| crystal | case | method | remark | solution energy referenced to bulk W [eV] |
|---|---|---|---|---|
| W interstitial in a-Ti₃₅Al₁₅N₅₀ | seeded in the largest open-volume sites and relaxed, site-averaged | RPBE on r2SCAN geometries | not checked against measurements; a learned potential made the glass | 1.94 |